| formula | space group | functional | elastic constant C44 [GPa] | Poisson's ratio (Hill average) | longitudinal speed of sound in a polycrystal [km/s] | transverse speed of sound in a polycrystal [km/s] | elastic Debye temperature [K] |
|---|---|---|---|---|---|---|---|
| Zn$_2$PCl | No. 187 | SevenNet-l3i5 (machine-learned potential) | 22.56 | 0.384 | 4.289 | 1.859 | 225.3 |